Calculations on the gas-phase reaction C6H5NH2 + cyclo[OSiH2OSiH2OSiH2OSiH2] → C6H5NHSiH2OSiH2OSiH2OSiH2OH (second reactant: a molecular model of a siloxane ring of four Si; surface modeled: silica) with transition-state theory with Eckart tunneling on PBE0-D3(BJ)//ωB97X-D3(BJ) (remark: not checked against measurements) yield a log10 of the rate constant in cm³ molecule⁻¹ s⁻¹ (100 °C, high-pressure limit) of -32.9, a log10 of the rate constant in cm³ molecule⁻¹ s⁻¹ (200 °C, high-pressure limit) of -29.4, a log10 of the rate constant in cm³ molecule⁻¹ s⁻¹ (300 °C, high-pressure limit) of -27.0 and a log10 of the rate constant in cm³ molecule⁻¹ s⁻¹ (400 °C, high-pressure limit) of -25.3.
With transition-state theory with Eckart tunneling on PW6B95-D3(BJ)//ωB97X-D3(BJ), we obtain for the gas-phase ligand exchange MoO2Br2 + Al(CH3)3 → MoO2(CH3)Br + Al(CH3)2Br (remark: not checked against measurements; overstated, as the saddle lies below the reactants) a log10 of the rate constant in cm³ molecule⁻¹ s⁻¹ (100 °C, high-pressure limit) of -10.2, a log10 of the rate constant in cm³ molecule⁻¹ s⁻¹ (200 °C, high-pressure limit) of -11.2, a log10 of the rate constant in cm³ molecule⁻¹ s⁻¹ (300 °C, high-pressure limit) of -11.9 and a log10 of the rate constant in cm³ molecule⁻¹ s⁻¹ (400 °C, high-pressure limit) of -12.3.
Calculations on the gas-phase silylation MoH2Cp2 + Si2H6 → MoH(SiH3)Cp2 + SiH4 with transition-state theory with Eckart tunneling on r2SCAN-D4//ωB97X-D3(BJ) (remark: not checked against measurements; a lower saddle may exist) yield a log10 of the rate constant in cm³ molecule⁻¹ s⁻¹ (100 °C, high-pressure limit) of -37.1, a log10 of the rate constant in cm³ molecule⁻¹ s⁻¹ (200 °C, high-pressure limit) of -32.2, a log10 of the rate constant in cm³ molecule⁻¹ s⁻¹ (300 °C, high-pressure limit) of -29.1 and a log10 of the rate constant in cm³ molecule⁻¹ s⁻¹ (400 °C, high-pressure limit) of -26.8.
With transition-state theory with Eckart tunneling on ωB97M-V//ωB97X-D3(BJ), we obtain for the gas-phase proton-transfer reaction TaCl$_{5}$ + HCOOH → Ta(HCOO)Cl$_{4}$ + HCl (remark: this method missed its lab check on rates) a log10 of the rate constant in cm³ molecule⁻¹ s⁻¹ (100 °C, high-pressure limit) of -12.9, a log10 of the rate constant in cm³ molecule⁻¹ s⁻¹ (200 °C, high-pressure limit) of -13.0, a log10 of the rate constant in cm³ molecule⁻¹ s⁻¹ (300 °C, high-pressure limit) of -13.0 and a log10 of the rate constant in cm³ molecule⁻¹ s⁻¹ (400 °C, high-pressure limit) of -13.0.
Calculations on the gas-phase proton-transfer reaction SiCl$_{4}$ + HN(CH$_{3}$)$_{2}$ → SiCl$_{3}$N(CH$_{3}$)$_{2}$ + HCl with transition-state theory with Eckart tunneling on ωB97M-V//ωB97X-D3(BJ) (remark: this method missed its lab check on rates) yield a log10 of the rate constant in cm³ molecule⁻¹ s⁻¹ (100 °C, high-pressure limit) of -19.5, a log10 of the rate constant in cm³ molecule⁻¹ s⁻¹ (200 °C, high-pressure limit) of -18.4, a log10 of the rate constant in cm³ molecule⁻¹ s⁻¹ (300 °C, high-pressure limit) of -17.7 and a log10 of the rate constant in cm³ molecule⁻¹ s⁻¹ (400 °C, high-pressure limit) of -17.2.
With transition-state theory with Eckart tunneling on CCSD(T)//ωB97X-D3(BJ), we obtain for the gas-phase proton-transfer reaction ZrCl$_{4}$ + H$_{2}$O$_{2}$ → Zr(OOH)Cl$_{3}$ + HCl (remark: the same calculation in ωB97M-V missed its lab check on rates; its basis overbinds saddles with such heavy atoms, so the barrier is probably too low) a log10 of the rate constant in cm³ molecule⁻¹ s⁻¹ (100 °C, high-pressure limit) of -13.6, a log10 of the rate constant in cm³ molecule⁻¹ s⁻¹ (200 °C, high-pressure limit) of -13.7, a log10 of the rate constant in cm³ molecule⁻¹ s⁻¹ (300 °C, high-pressure limit) of -13.7 and a log10 of the rate constant in cm³ molecule⁻¹ s⁻¹ (400 °C, high-pressure limit) of -13.6.
With transition-state theory with Eckart tunneling on r2SCAN-D4//ωB97X-D3(BJ), we obtain for the gas-phase reaction Hf(CH3)2Cp2 + Si(NH2)4 → Hf(CH3)(NH2)Cp2 + Si(CH3)(NH2)3 (second reactant: a molecular model of an amino group; surface modeled: silicon nitride) (remark: not checked against measurements; another of the model's groups binds in the highest saddle, which may lie too low) a log10 of the rate constant in cm³ molecule⁻¹ s⁻¹ (100 °C, high-pressure limit) of -30.9, a log10 of the rate constant in cm³ molecule⁻¹ s⁻¹ (200 °C, high-pressure limit) of -28.0, a log10 of the rate constant in cm³ molecule⁻¹ s⁻¹ (300 °C, high-pressure limit) of -26.1 and a log10 of the rate constant in cm³ molecule⁻¹ s⁻¹ (400 °C, high-pressure limit) of -24.7.
Calculations on the ligand redistribution NbCl$_{5}$(g) + Al(CH$_{3}$)$_{3}$(g) → Nb(CH$_{3}$)Cl$_{4}$(g) + Al(CH$_{3}$)$_{2}$Cl(g) with transition-state theory with Eckart tunneling on r2SCAN-D4//ωB97X-D3(BJ) (remark: not checked against measurements; in ωB97M-V at 300 °C it's limited by collisions, so only an upper bound; overstated, as the saddle lies below the reactants) yield a log10 of the rate constant in cm³ molecule⁻¹ s⁻¹ (100 °C, high-pressure limit) of -9.6, a log10 of the rate constant in cm³ molecule⁻¹ s⁻¹ (200 °C, high-pressure limit) of -10.0, a log10 of the rate constant in cm³ molecule⁻¹ s⁻¹ (300 °C, high-pressure limit) of -10.7 and a log10 of the rate constant in cm³ molecule⁻¹ s⁻¹ (400 °C, high-pressure limit) of -11.3.